[HSE06 ΔSCF on r²SCAN geometries] α-quartz SiO2 (space group P3221), Ir on Si's site, charge +1, atom: O with 1 Si at 1.69 Å and 1 Ir at 1.81 Å, 1.8 Å from the defect (remark: such values missed their lab check): core-level O 1s binding-energy shift (relative to the perfect crystal) = 1.60 eV
[LAK ΔSCF on r²SCAN geometries] low-density a-InGaZnO4 (ρ = 4.75 g/cm³), O atom (neighbours Ga at 1.83 Å (which has 3 O), In at 2.06 Å (6 O), In at 2.13 Å (5 O); 2.73 Å from the defect) at an O vacancy holding two H (charge 0; as two H on metals; the missing O was bonded to 1 In, 1 Ga and 1 Zn; nearest metals Ga at 2.0 Å, Zn at 2.2 Å, In at 2.2 Å, Ga at 3.0 Å and Zn at 3.7 Å) (remark: not checked against measurements; a learned potential made the glass): core-level O 1s binding-energy shift (relative to its element's mean in the defect-free film) = -0.39 eV
[LAK ΔSCF on r²SCAN geometries] amorphous oxide with a metal composition of In:Ga:Zn = 5:1:3, O atom (neighbours Zn at 2.04 Å (which has 4 O), Zn at 2.05 Å (4 O), In at 2.11 Å (5 O), In at 2.16 Å (5 O); 2.51 Å from the defect) at an O vacancy holding two H (charge 0; as two H on metals; the missing O was bonded to 3 In and 1 Zn; nearest metals In at 2.0 Å, In at 2.5 Å, Zn at 2.5 Å, In at 2.7 Å and In at 2.8 Å) (remark: not checked against measurements; a learned potential made the glass; includes a lasting rearrangement of the glass): core-level O 1s binding-energy shift (relative to its element's mean in the defect-free film) = 0.19 eV
[r²SCAN ΔSCF on r²SCAN+rVV10 geometries] (2×2)-O/Ru(0001) (0.25 ML, hcp hollow), O atom (bonded to H and C, and to Ru of the surface; donating an H bond to O) of intact adsorbed tBuOH, adsorbate coverage of 0.99 per nm² (remark: not checked against measurements): core-level O 1s binding-energy shift (relative to O bonded to H and C in gaseous tBuOH, after adding the adsorbate-free surface's work function) = -0.52 eV, initial-state part of the O 1s shift (relative to O bonded to H and C in gaseous tBuOH, after adding the adsorbate-free surface's work function) = 2.30 eV, final-state (screening) part of the O 1s shift (relative to O bonded to H and C in gaseous tBuOH, after adding the adsorbate-free surface's work function) = -2.82 eV
[r²SCAN ΔSCF on HSE06 geometries] model 2 of the SiO2/Si(001) interface, O atom (bonded to 2 Si at 1.61 to 1.62 Å with an angle of 133°; 2.2 Å from the defect's centre; 5.2 Å into the amorphous SiO2 from the interface) at an O vacancy (charge 0; 3.9 Å into the amorphous SiO2 from the interface) in a stack (remark: atoms' shifts narrowly missed their lab check; one small model of the interface): core-level O 1s binding-energy shift (relative to the mean line inside the amorphous SiO2 without the defect) = -0.28 eV
[r²SCAN ΔSCF on r²SCAN+rVV10 geometries] bare α-Al2O3(0001), O atom (bonded to C, and to Al of the surface) of intact adsorbed CF3COOH, coverage 0.73 per nm² (remark: not checked against measurements; at best metastable, as a reacted form is lower; a bond of the surface opens): core-level O 1s binding-energy shift (relative to O bonded to C in gaseous CF3COOH) = -2.91 eV, initial-state part of the O 1s shift (relative to O bonded to C in gaseous CF3COOH) = -1.59 eV, final-state (screening) part of the O 1s shift (relative to O bonded to C in gaseous CF3COOH) = -1.32 eV
[r²SCAN ΔSCF] monoclinic HfO2, (H_{i}–F_{i}) defect complex, charge 0, atom: O with 1 H at 0.97 Å, 3 Hf at 2.19 to 2.35 Å, 1 F at 2.24 Å and 2 O at 2.50 to 2.68 Å, 1.0 Å from the defect (remark: such values missed their lab check): core-level O 1s binding-energy shift (relative to the same site in the perfect crystal) = 1.92 eV, core-level O 1s binding-energy shift (relative to the mean over O's sites in the perfect crystal) = 1.68 eV, initial-state part of the O 1s shift (relative to the same site in the perfect crystal) = 1.30 eV, final-state (screening) part of the O 1s shift (relative to the same site in the perfect crystal) = 0.62 eV
[LAK ΔSCF on r²SCAN geometries] amorphous oxide with a metal composition of In:Ga:Zn = 10:1:1, hydroxyl's O at interstitial H (charge +1) (remark: a learned potential made the glass; without the cell's charged background, about 0.2 eV higher per unit of positive charge; some sites aren't minima in HSE06; some sites include a lasting rearrangement of the glass): core-level O 1s binding-energy shift (relative to its element's mean in the defect-free film, mean over 15 sites) = 1.74 eV, core-level O 1s binding-energy shift (relative to its element's mean in the defect-free film, lowest of 15 sites) = 0.88 eV, core-level O 1s binding-energy shift (relative to its element's mean in the defect-free film, highest of 15 sites) = 2.48 eV, core-level O 1s binding-energy shift (relative to its element's mean in the defect-free film, mean over the 4 sites where it's bonded to 2 In) = 1.62 eV, core-level O 1s binding-energy shift (relative to its element's mean in the defect-free film, mean over the 4 sites where it's bonded to 2 In and 1 Zn) = 1.81 eV, core-level O 1s binding-energy shift (relative to its element's mean in the defect-free film, mean over the 7 sites where it's bonded to 3 In) = 1.76 eV
[LAK ΔSCF on r²SCAN geometries] amorphous oxide with a metal composition of In:Ga:Zn = 1:1:2, O atom (neighbours Zn at 1.97 Å (which has 4 O), Zn at 2.01 Å (3 O), Zn at 2.03 Å (4 O), In at 2.17 Å (6 O); 3.1 Å from the defect) at an O vacancy (charge 0; the missing O was bonded to 1 Ga and 2 Zn; nearest metals Ga at 1.5 Å, Zn at 1.6 Å, Zn at 2.0 Å, Zn at 3.5 Å and Zn at 3.6 Å) (remark: not checked against measurements; a learned potential made the glass): core-level O 1s binding-energy shift (relative to its element's mean in the defect-free film) = -0.23 eV
[LAK ΔSCF on r²SCAN geometries] amorphous oxide with a metal composition of In:Ga:Zn = 3:1:1, O atom (neighbours Ga at 1.82 Å (which has 5 O), In at 2.04 Å (5 O), In at 2.12 Å (6 O); 2.85 Å from the defect) at interstitial H (charge -1; as H on metal; nearest metals In at 2.0 Å, In at 2.0 Å, In at 2.8 Å, In at 2.9 Å and In at 3.0 Å) (remark: not checked against measurements; a learned potential made the glass; usually not the lowest form at this charge; includes a lasting rearrangement of the glass; without the cell's charged background, about 0.2 eV higher per unit of positive charge): core-level O 1s binding-energy shift (relative to its element's mean in the defect-free film) = -0.16 eV
[r²SCAN ΔSCF] am-Ga2O3, O atom (neighbours Ga at 1.78 Å (which has 4 O), Ga at 1.82 Å (4 O); 2.53 Å from the defect) at interstitial H (charge -1; as H on metal; nearest metals Ga at 1.6 Å, Ga at 2.2 Å, Ga at 2.5 Å, Ga at 2.6 Å and Ga at 3.2 Å) (remark: not checked against measurements; a learned potential made the glass; usually not the lowest form at this charge; includes a lasting rearrangement of the glass; without the cell's charged background, about 0.2 eV higher per unit of positive charge): core-level O 1s binding-energy shift (relative to its element's mean in the defect-free film) = -0.96 eV
[HSE06 ΔSCF on r²SCAN geometries] c-In2O3, (V_{In}–F_{O}) defect complex, charge -2, on the In site with 6 O at 2.18 Å, atom: O with 3 In at 2.04 to 2.13 Å, 2.4 Å from the defect (remark: such values missed their lab check): core-level O 1s binding-energy shift (relative to the perfect crystal) = -1.58 eV
[LAK ΔSCF on r²SCAN geometries] monoclinic HfO2(010) sandwiched between TiN(001) electrodes with an excess of 3.7 O atoms/nm², O atom (bonded to 3 Hf at 2.07 to 2.27 Å; 2.3 Å from the defect's centre; 4.7 Å into the monoclinic HfO2(010) from the electrode's outer plane) at an O vacancy (4.3 Å into the monoclinic HfO2(010) from the electrode's outer plane) in a stack (remark: atoms' shifts narrowly missed their lab check; one small model of the interface; includes a wider rearrangement of the stack; the shift's zero is unsure by a few tenths of an eV): core-level O 1s binding-energy shift (relative to the mean line 3 to 5.5 Å from the metal in the monoclinic HfO2(010) without the defect) = 0.01 eV
[PBEsol ΔSCF on r²SCAN geometries] HfZrO4 (space group Pc), interstitial N, polar orthorhombic phase, Hf and Zr in alternate (001) planes, charge -1, on the O site with 2 Zr at 2.04 to 2.16 Å and 1 Hf at 2.13 Å, atom: O with 1 N at 1.48 Å, 3 Zr at 2.22 to 2.77 Å and 2 Hf at 2.36 to 2.87 Å, part of the defect (remark: such values missed their lab check): core-level O 1s binding-energy shift (relative to the mean over O's sites in the perfect crystal) = 1.06 eV
[r²SCAN ΔSCF] amorphous oxide with a metal composition of In:Ga:Zn = 2:1:3, O atom (of a hydroxyl; neighbours In at 2.11 Å (which has 5 O), In at 2.25 Å (6 O); H at 0.980 Å; 0.98 Å from the defect) at interstitial H (charge -1; as a hydroxyl; nearest metals In at 2.5 Å, Zn at 2.7 Å, In at 2.8 Å, In at 2.8 Å and In at 3.1 Å) (remark: a learned potential made the glass; it may ionize in a larger cell; metals trap two of the electrons, and in HSE06 such forms are almost never as stable as charge +1; includes a lasting rearrangement of the glass; without the cell's charged background, about 0.2 eV higher per unit of positive charge): core-level O 1s binding-energy shift (relative to its element's mean in the defect-free film) = 0.93 eV
[r²SCAN ΔSCF] amorphous oxide with a metal composition of In:Ga:Zn = 1:1:4, O atom (of a hydroxyl; neighbours Zn at 1.98 Å (which has 5 O), Zn at 1.99 Å (4 O); H at 0.973 Å; 0.97 Å from the defect) at interstitial H (charge -1; as a hydroxyl; nearest metals Zn at 2.2 Å, Zn at 2.4 Å, Zn at 2.4 Å, Ga at 2.6 Å and In at 2.9 Å) (remark: a learned potential made the glass; it may ionize in a larger cell; metals trap two of the electrons, and in HSE06 such forms are almost never as stable as charge +1; without the cell's charged background, about 0.2 eV higher per unit of positive charge): core-level O 1s binding-energy shift (relative to its element's mean in the defect-free film) = 0.93 eV
[PBEsol ΔSCF on HSE06 geometries] HfO2/SiO2 on a (001)-oriented silicon substrate, O atom (bonded to 3 Hf at 1.95 to 2.23 Å; 0.1 Å into the amorphous SiO2 from the SiO2/HfO2 interface nearest the channel's lower face) in a stack (remark: atoms' shifts narrowly missed their lab check; one small model of the interface; a final state kept from drawing electrons into an empty level): core-level O 1s binding-energy shift (relative to the mean line inside the amorphous SiO2 on the channel's upper face) = -1.03 eV, initial-state part of the O 1s shift (relative to the mean line inside the amorphous SiO2 on the channel's upper face) = 0.01 eV, final-state (screening) part of the O 1s shift (relative to the mean line inside the amorphous SiO2 on the channel's upper face) = -1.04 eV
[r²SCAN ΔSCF on r²SCAN+rVV10 geometries] clean (110) surface of RuAl, O atom (in Cl2MoO2; bonded to Mo, and to Al of the surface) of reacted MoO2Cl2 (split into Cl2MoO (on Al and Ru) and O (on Al and Ru)), adsorbate coverage of 1.00 per nm² (remark: not checked against measurements; other products may be lower): core-level O 1s binding-energy shift (relative to O bonded to Mo in gaseous MoO2Cl2, after adding the adsorbate-free surface's work function) = -3.46 eV, initial-state part of the O 1s shift (relative to O bonded to Mo in gaseous MoO2Cl2, after adding the adsorbate-free surface's work function) = -0.52 eV, final-state (screening) part of the O 1s shift (relative to O bonded to Mo in gaseous MoO2Cl2, after adding the adsorbate-free surface's work function) = -2.94 eV
[RPBE ΔSCF on r²SCAN+rVV10 geometries] clean CoSi2(111) surface with Si–Co–Si trilayer termination, O atom (bonded to Mo, and to Si and Co of the surface; one of 2 alike) of intact adsorbed MoO2Cl2, adsorbate coverage of 0.91 per nm² (remark: not checked against measurements; partly dissociated, with a bond stretched by over 18%): core-level O 1s binding-energy shift (relative to O bonded to Mo in gaseous MoO2Cl2, after adding the adsorbate-free surface's work function) = -2.82 eV
[LAK ΔSCF on r²SCAN geometries] amorphous oxide with a metal composition of In:Ga:Zn = 4:2:3, O atom (neighbours Zn at 2.00 Å (which has 5 O), In at 2.10 Å (5 O), In at 2.23 Å (5 O), In at 2.26 Å (6 O); 2.58 Å from the defect) at an O vacancy holding two H (charge 0; as two H on metals; the missing O was bonded to 3 In; nearest metals In at 2.0 Å, In at 2.2 Å, In at 2.3 Å, Ga at 3.0 Å and Zn at 3.1 Å) (remark: not checked against measurements; a learned potential made the glass): core-level O 1s binding-energy shift (relative to its element's mean in the defect-free film) = -0.63 eV
[r²SCAN ΔSCF on HSE06 geometries] amorphous Al2O3 capped with amorphous ZrO2, O atom (bonded to 2 Zr at 1.97 to 2.00 Å with an angle of 144°; 6.2 Å from the defect's centre; 5.1 Å into the amorphous ZrO2 from the interface) at an O vacancy (charge 0; 1.7 Å into the amorphous ZrO2 from the interface) in a stack (remark: atoms' shifts narrowly missed their lab check; one small model of the interface): core-level O 1s binding-energy shift (relative to the same atom without the defect) = 0.00 eV
[PBEsol ΔSCF on r²SCAN+rVV10 geometries] H-terminated Si(100)-(2×1) (one H per dimer atom), O atom (bonded to 2 Si of the surface) of reacted MoO2Cl2 (split into Cl2HMoO (with H from the slab, on Si) and O (on Si)), adsorbate coverage of 0.85 per nm² (remark: not checked against measurements; other products may be lower): core-level O 1s binding-energy shift (relative to O bonded to Mo in gaseous MoO2Cl2) = -2.67 eV
[HSE06 ΔSCF on r²SCAN+rVV10 geometries] hydroxylated (0001) slab of hexagonal La2O3 (OH coverage: 10.0 nm⁻²), O atom (in CH3O3S; bonded to S, and to La of the surface; accepting an H bond from O) of the adsorbed product of the step OH* + MeSO3H → O3SMe* + H2O, adsorbate coverage of 0.83 per nm² (remark: not checked against measurements; one of several forms of this termination; the surface is metastable, as it has a lower form; the product may have lower forms; a little less sure, as it converged slowly): core-level O 1s binding-energy shift (relative to O bonded to S in gaseous MeSO3H) = -2.27 eV
[r²SCAN ΔSCF] amorphous oxide with a metal composition of In:Ga:Zn = 2:1:2, O atom (neighbours Zn at 1.90 Å (which has 4 O), In at 2.13 Å (6 O), In at 2.15 Å (5 O); 3.86 Å from the defect) at an O vacancy holding one H (charge -1; as H on metal; the missing O was bonded to 3 In and 1 Ga; nearest metals Ga at 1.6 Å, In at 2.2 Å, In at 2.4 Å, In at 2.5 Å and Ga at 3.4 Å) (remark: not checked against measurements; a learned potential made the glass; it may ionize in a larger cell; metals trap two of the electrons, and in HSE06 such forms are almost never as stable as charge +1; includes a lasting rearrangement of the glass; without the cell's charged background, about 0.2 eV higher per unit of positive charge): core-level O 1s binding-energy shift (relative to its element's mean in the defect-free film) = -0.72 eV
[HSE06 ΔSCF on r²SCAN geometries] amorphous oxide with a metal composition of In:Ga:Zn = 2:2:1, O atom (neighbours Zn at 1.96 Å (which has 4 O), In at 2.04 Å (6 O), In at 2.23 Å (5 O); 2.63 Å from the defect) at interstitial H (charge -1; as H on metal; nearest metals In at 1.8 Å, In at 2.1 Å, Ga at 3.3 Å, Zn at 3.4 Å and In at 3.6 Å) (remark: not checked against measurements; a learned potential made the glass; usually not the lowest form at this charge; without the cell's charged background, about 0.2 eV higher per unit of positive charge): core-level O 1s binding-energy shift (relative to its element's mean in the defect-free film) = -0.98 eV
[PBEsol ΔSCF on HSE06 geometries] amorphous InGaZnO4 capped with amorphous SiO2, O atom (bonded to 1 Si at 1.64 Å and 2 In at 2.15 to 2.23 Å; 3.2 Å from the defect's centre; 0.1 Å into the amorphous InGaZnO4 from the interface) at an O vacancy with added N (charge +3; spin moment 2 μB; 0.2 Å into the amorphous InGaZnO4 from the interface) in a stack (remark: atoms' shifts narrowly missed their lab check; one small model of the interface; the mean of any spin-split line; includes a wider rearrangement of the stack; atoms move off their sites): core-level O 1s binding-energy shift (relative to the mean line inside the amorphous InGaZnO4 without the defect) = 1.40 eV
[HSE06 ΔSCF] ZrO2/SiO2 on Si(001), mean line of the regular O atoms inside the amorphous SiO2 on the channel's lower face in a stack (remark: one small model of the interface; includes this model's interface dipole): core-level O 1s binding-energy shift (relative to the mean line inside the amorphous SiO2 on the channel's upper face) = 0.04 eV
[HSE06 ΔSCF on r²SCAN geometries] amorphous oxide with a metal composition of In:Ga:Zn = 1:3:2, O atom (of a hydroxyl; neighbours Ga at 1.86 Å (which has 4 O), Ga at 1.87 Å (4 O); H at 1.046 Å; 1.05 Å from the defect) at interstitial H (charge -1; as a hydroxyl; nearest metals Ga at 2.4 Å, Ga at 2.4 Å, In at 2.6 Å, In at 2.6 Å and Ga at 3.0 Å) (remark: a learned potential made the glass; it may ionize in a larger cell; metals trap two of the electrons, and in HSE06 such forms are almost never as stable as charge +1; without the cell's charged background, about 0.2 eV higher per unit of positive charge): core-level O 1s binding-energy shift (relative to its element's mean in the defect-free film) = 1.29 eV
[HSE06 ΔSCF on r²SCAN geometries] amorphous Ga-Zn mixed oxide with a molar Ga-to-Zn ratio of 5:1, O atom (of a hydroxyl; neighbours Ga at 1.96 Å (which has 5 O), Ga at 1.98 Å (5 O); H at 0.969 Å; 0.97 Å from the defect) at interstitial H (charge -1; as a hydroxyl; nearest metals Ga at 2.3 Å, Ga at 2.4 Å, Ga at 2.4 Å, Ga at 2.9 Å and Ga at 3.0 Å) (remark: a learned potential made the glass; metals trap two of the electrons, and in HSE06 such forms are almost never as stable as charge +1; without the cell's charged background, about 0.2 eV higher per unit of positive charge): core-level O 1s binding-energy shift (relative to its element's mean in the defect-free film) = 0.38 eV
[r²SCAN ΔSCF on r²SCAN+rVV10 geometries] uncovered, distorted (100) face of TaN in its cubic phase, O atom (in CHO2; bonded to C, and to Ta of the surface; one of 2 alike) of reacted HCOOH (split into CHO2 (on Ta) and H (on N)), adsorbate coverage of 0.65 per nm² (remark: not checked against measurements; the thin slab distorts; the surface is metastable, as it has a lower form; the slab is probably too thin, so it may be 0.4 eV off; other products may be lower): core-level O 1s binding-energy shift (relative to O bonded to C in gaseous HCOOH, after adding the adsorbate-free surface's work function) = -2.97 eV, initial-state part of the O 1s shift (relative to O bonded to C in gaseous HCOOH, after adding the adsorbate-free surface's work function) = 0.63 eV, final-state (screening) part of the O 1s shift (relative to O bonded to C in gaseous HCOOH, after adding the adsorbate-free surface's work function) = -3.60 eV